First-principles data

compound & functional & result \\
\hline
oxygen adlayer on a Tc(0001) slab at +5% strain with the second metal layer replaced by W & PET-MAD (a learned potential) & O adatom adsorption energy (1/4 ML) -4.84 eV; incremental adsorption energy of O from 1/4 to 1/2 ML coverage -4.70 eV; adsorption energy of oxygen on increasing the coverage from 1/2 to 1 ML -3.94 eV; out-of-plane O vibration frequency at 1/4 monolayer 482 1/cm \\
+4%-strained rhenium (0001) surface with adsorbed O atoms & PET-MAD (a learned potential) & O adatom adsorption energy (1/4 ML) -5.21 eV; incremental adsorption energy of O from 1/4 to 1/2 ML coverage -4.95 eV; adsorption energy of oxygen on increasing the coverage from 1/2 to 1 ML -4.03 eV; out-of-plane O vibration frequency at 1/4 monolayer 520 1/cm \\
+3.5%-strained rhodium (111) surface with adsorbed O atoms & r²SCAN (VASP) & O adatom adsorption energy (1/4 ML) -2.13 eV; incremental adsorption energy of O from 1/4 to 1/2 ML coverage -1.69 eV; adsorption energy of oxygen on increasing the coverage from 1/2 to 1 ML -1.07 eV \\
oxygen adlayer on an Ir(111) slab at -3.8% strain with the second metal layer replaced by Ru & the mean of r²SCAN and BEEF-vdW & O adatom adsorption energy (1/4 ML) -1.24 eV; incremental adsorption energy of O from 1/4 to 1/2 ML coverage -0.856 eV; Φ(1/4 ML) − Φ(clean) 0.39 eV; out-of-plane O vibration frequency at 1/4 monolayer 516 1/cm; ΔE$_{swap}$ of the top two layers with O adsorbed -0.22 eV per atom \\
oxygen adlayer on a Be(0001) slab at +9% strain with the second metal layer replaced by Cu & PET-MAD (a learned potential) & O adatom adsorption energy (1/4 ML) -5.55 eV; incremental adsorption energy of O from 1/4 to 1/2 ML coverage -6.49 eV; adsorption energy of oxygen on increasing the coverage from 1/2 to 1 ML -6.31 eV; out-of-plane O vibration frequency at 1/4 monolayer 386 1/cm \\
chemisorbed O on 1 ML Fe/Rh(111) & PET-MAD (a learned potential) & O adatom adsorption energy (1/4 ML) -4.93 eV; incremental adsorption energy of O from 1/4 to 1/2 ML coverage -4.57 eV; adsorption energy of oxygen on increasing the coverage from 1/2 to 1 ML -4.03 eV; out-of-plane O vibration frequency at 1/4 monolayer 467 1/cm \\
+7.5%-strained copper (111) surface with adsorbed O atoms & the mean of r²SCAN and BEEF-vdW & O adatom adsorption energy (1/4 ML) -1.93 eV; incremental adsorption energy of O from 1/4 to 1/2 ML coverage -0.857 eV; adsorption energy of oxygen on increasing the coverage from 1/2 to 1 ML 0.546 eV; Φ(1/4 ML) − Φ(clean) 0.94 eV; ΔE$_{swap}$ of the top two layers with O adsorbed 0.00 eV per atom \\
oxygen on Ir(111) at +4.5% strain & PET-MAD (a learned potential) & O adatom adsorption energy (1/4 ML) -3.20 eV; incremental adsorption energy of O from 1/4 to 1/2 ML coverage -2.43 eV; adsorption energy of oxygen on increasing the coverage from 1/2 to 1 ML -1.65 eV; out-of-plane O vibration frequency at 1/4 monolayer 389 1/cm \\
O/Pt/Cu/Pt(111) & BEEF-vdW (Quantum ESPRESSO, free layers: 2, k points: 12, layers: 6, spin orbit: False) & O adatom adsorption energy (1/4 ML) -0.78 eV; incremental adsorption energy of O from 1/4 to 1/2 ML coverage -0.167 eV; Φ(1/4 ML) − Φ(clean) -0.05 eV; out-of-plane O vibration frequency at 1/4 monolayer 433 1/cm \\
thorium (111) surface with adsorbed O atoms & the mean of r²SCAN and BEEF-vdW & O adatom adsorption energy (1/4 ML) -5.42 eV; incremental adsorption energy of O from 1/4 to 1/2 ML coverage -5.37 eV; adsorption energy of oxygen on increasing the coverage from 1/2 to 1 ML -5.38 eV; Φ(1/4 ML) − Φ(clean) 0.00 eV; out-of-plane O vibration frequency at 1/4 monolayer 350 1/cm; ΔE$_{swap}$ of the top two layers with O adsorbed 0.00 eV per atom \\
O on the Pd(111)-supported Os monolayer with an interlayer of Ir (slab strained by +6.5%) & BEEF-vdW (Quantum ESPRESSO) & O adatom adsorption energy (1/4 ML) -3.30 eV; incremental adsorption energy of O from 1/4 to 1/2 ML coverage -2.62 eV; adsorption energy of oxygen on increasing the coverage from 1/2 to 1 ML -1.34 eV; Φ(1/4 ML) − Φ(clean) 0.05 eV; out-of-plane O vibration frequency at 1/4 monolayer 362 1/cm \\
oxygen adsorbed on a single atomic layer of beryllium on ruthenium (0001) subjected to +3% strain & PET-MAD (a learned potential) & O adatom adsorption energy (1/4 ML) -6.25 eV; incremental adsorption energy of O from 1/4 to 1/2 ML coverage -6.50 eV; adsorption energy of oxygen on increasing the coverage from 1/2 to 1 ML -6.88 eV; out-of-plane O vibration frequency at 1/4 monolayer 399 1/cm \\
O on 2 ML Ir/Rh(111) under -3.7% strain & BEEF-vdW (Quantum ESPRESSO) & O adatom adsorption energy (1/4 ML) -1.30 eV; incremental adsorption energy of O from 1/4 to 1/2 ML coverage -0.821 eV; Φ(1/4 ML) − Φ(clean) 0.49 eV; out-of-plane O vibration frequency at 1/4 monolayer 503 1/cm \\
-3%-strained nickel (111) surface with adsorbed O atoms & r²SCAN (VASP) & O adatom adsorption energy (1/4 ML) -2.30 eV; Φ(1/4 ML) − Φ(clean) 0.86 eV; out-of-plane O vibration frequency at 1/4 monolayer 557 1/cm \\
oxygen on a monolayer of Pt on Ru on Os(0001) at +4.5% strain & PET-MAD (a learned potential) & O adatom adsorption energy (1/4 ML) -1.96 eV; incremental adsorption energy of O from 1/4 to 1/2 ML coverage -1.46 eV; adsorption energy of oxygen on increasing the coverage from 1/2 to 1 ML -0.423 eV; out-of-plane O vibration frequency at 1/4 monolayer 376 1/cm \\
oxygen adsorbed on a single atomic layer of aluminum on rhenium (0001) subjected to -1% strain & PET-MAD (a learned potential) & O adatom adsorption energy (1/4 ML) -5.46 eV; incremental adsorption energy of O from 1/4 to 1/2 ML coverage -5.12 eV; adsorption energy of oxygen on increasing the coverage from 1/2 to 1 ML -6.08 eV; out-of-plane O vibration frequency at 1/4 monolayer 401 1/cm \\
+2%-strained technetium (0001) surface with adsorbed O atoms & PET-MAD (a learned potential) & O adatom adsorption energy (1/4 ML) -4.87 eV; incremental adsorption energy of O from 1/4 to 1/2 ML coverage -4.48 eV; adsorption energy of oxygen on increasing the coverage from 1/2 to 1 ML -4.05 eV; out-of-plane O vibration frequency at 1/4 monolayer 514 1/cm \\
chemisorbed O on 1 ML Pd/Pt(111) & r²SCAN (VASP) & O adatom adsorption energy (1/4 ML) -1.43 eV; incremental adsorption energy of O from 1/4 to 1/2 ML coverage -0.939 eV; adsorption energy of oxygen on increasing the coverage from 1/2 to 1 ML 0.352 eV; Φ(1/4 ML) − Φ(clean) 0.57 eV \\
oxygen adlayer on a Tc(0001) slab at +4% strain with the second metal layer replaced by Pt & PET-MAD (a learned potential) & O adatom adsorption energy (1/4 ML) -5.12 eV; incremental adsorption energy of O from 1/4 to 1/2 ML coverage -4.65 eV; adsorption energy of oxygen on increasing the coverage from 1/2 to 1 ML -3.92 eV; out-of-plane O vibration frequency at 1/4 monolayer 476 1/cm \\
oxygen adsorbed on a single atomic layer of nickel on iron (110) subjected to -4.9% strain & PET-MAD (a learned potential) & O adatom adsorption energy (1/4 ML) -3.36 eV; incremental adsorption energy of O from 1/4 to 1/2 ML coverage -1.42 eV; adsorption energy of oxygen on increasing the coverage from 1/2 to 1 ML 0.152 eV; out-of-plane O vibration frequency at 1/4 monolayer 551 1/cm \\
oxygen on a monolayer of Hf on Ir on Hf(0001) & PET-MAD (a learned potential) & O adatom adsorption energy (1/4 ML) -7.89 eV; incremental adsorption energy of O from 1/4 to 1/2 ML coverage -7.10 eV; adsorption energy of oxygen on increasing the coverage from 1/2 to 1 ML -6.88 eV; out-of-plane O vibration frequency at 1/4 monolayer 444 1/cm \\
oxygen on Mg(0001) at +0.8% strain & PET-MAD (a learned potential) & O adatom adsorption energy (1/4 ML) -5.62 eV; incremental adsorption energy of O from 1/4 to 1/2 ML coverage -5.87 eV; adsorption energy of oxygen on increasing the coverage from 1/2 to 1 ML -5.95 eV; out-of-plane O vibration frequency at 1/4 monolayer 273 1/cm \\
oxygen on a monolayer of Ni on Ag(111) at -3% strain & PET-MAD (a learned potential) & O adatom adsorption energy (1/4 ML) -4.63 eV; incremental adsorption energy of O from 1/4 to 1/2 ML coverage -3.92 eV; adsorption energy of oxygen on increasing the coverage from 1/2 to 1 ML -2.48 eV; out-of-plane O vibration frequency at 1/4 monolayer 346 1/cm \\
-4.8%-strained titanium (0001) surface with adsorbed O atoms & PET-MAD (a learned potential) & O adatom adsorption energy (1/4 ML) -6.80 eV; incremental adsorption energy of O from 1/4 to 1/2 ML coverage -6.72 eV; adsorption energy of oxygen on increasing the coverage from 1/2 to 1 ML -5.96 eV; out-of-plane O vibration frequency at 1/4 monolayer 505 1/cm \\
oxygen on a monolayer of Pt on Ag(111) at +3% strain & the mean of r²SCAN and BEEF-vdW & O adatom adsorption energy (1/4 ML) -1.89 eV; incremental adsorption energy of O from 1/4 to 1/2 ML coverage -1.20 eV; adsorption energy of oxygen on increasing the coverage from 1/2 to 1 ML 0.386 eV; out-of-plane O vibration frequency at 1/4 monolayer 301 1/cm; ΔE$_{swap}$ of the top two layers with O adsorbed 0.36 eV per atom \\
oxygen adsorbed on a single atomic layer of rhodium on ruthenium (0001) subjected to +3% strain & HSE06 (VASP) & O adatom adsorption energy (1/4 ML) -2.09 eV; incremental adsorption energy of O from 1/4 to 1/2 ML coverage -1.59 eV; adsorption energy of oxygen on increasing the coverage from 1/2 to 1 ML -0.893 eV; Φ(1/4 ML) − Φ(clean) 0.48 eV \\
oxygen on V(110) at -4.8% strain & r²SCAN (VASP) & O adatom adsorption energy (1/4 ML) -5.25 eV; incremental adsorption energy of O from 1/4 to 1/2 ML coverage -4.23 eV; adsorption energy of oxygen on increasing the coverage from 1/2 to 1 ML -3.08 eV \\
-4%-strained aluminum (111) surface with adsorbed O atoms & BEEF-vdW (VASP, free layers: 2, k points: 12, layers: 4) & O adatom adsorption energy (1/4 ML) -4.25 eV; incremental adsorption energy of O from 1/4 to 1/2 ML coverage -4.24 eV; adsorption energy of oxygen on increasing the coverage from 1/2 to 1 ML -4.48 eV; Φ(1/4 ML) − Φ(clean) 0.20 eV; out-of-plane O vibration frequency at 1/4 monolayer 416 1/cm \\
oxygen adsorbed on a single atomic layer of palladium on ruthenium (0001) subjected to +0.8% strain & the mean of r²SCAN and BEEF-vdW & O adatom adsorption energy (1/4 ML) -0.767 eV; incremental adsorption energy of O from 1/4 to 1/2 ML coverage -0.191 eV; adsorption energy of oxygen on increasing the coverage from 1/2 to 1 ML 1.06 eV; Φ(1/4 ML) − Φ(clean) 0.96 eV; out-of-plane O vibration frequency at 1/4 monolayer 450 1/cm; ΔE$_{swap}$ of the top two layers with O adsorbed -0.091 eV per atom \\
O/Zr/Nb/Zr(0001) & PET-MAD (a learned potential) & O adatom adsorption energy (1/4 ML) -6.71 eV; incremental adsorption energy of O from 1/4 to 1/2 ML coverage -6.72 eV; adsorption energy of oxygen on increasing the coverage from 1/2 to 1 ML -6.66 eV; out-of-plane O vibration frequency at 1/4 monolayer 458 1/cm \\
oxygen adlayer on an Ac(111) slab at -4.8% strain with the second metal layer replaced by Pb & PET-MAD (a learned potential) & O adatom adsorption energy (1/4 ML) -6.66 eV; incremental adsorption energy of O from 1/4 to 1/2 ML coverage -6.42 eV; adsorption energy of oxygen on increasing the coverage from 1/2 to 1 ML -6.71 eV; out-of-plane O vibration frequency at 1/4 monolayer 285 1/cm \\
oxygen adsorbed on a single atomic layer of nickel on iridium (111) subjected to -2% strain & RPA (GPAW) & O adatom adsorption energy (1/4 ML) -2.47 eV; incremental adsorption energy of O from 1/4 to 1/2 ML coverage -1.86 eV; adsorption energy of oxygen on increasing the coverage from 1/2 to 1 ML -0.677 eV \\